## Sn2Ge2SSe3 (Pm), +1% biaxial strain in the (001) plane
r²SCAN+rVV10 results
remark: without LO-TO splitting
maximum zone-center phonon frequency (no LO-TO splitting): 260 cm-1